r²SCAN predicts that Rb2AgTlF6 (space group Fm-3m) has an average volume per atom of 18.4 Å³/atom. rev-vdW-DF2 predicts that B2PN (space group Amm2) has a k at 193 nm of 1.047. HSE06 gives Cu2ZnSiTe4 (space group Aem2) an electronic density of states near the Fermi level (within about 0.4 eV) of 0.100 states/eV per atom. DSH predicts that Rb2GeSe2O8 (space group R-3m) has a computed VBM–CBM gap of 6.09 eV.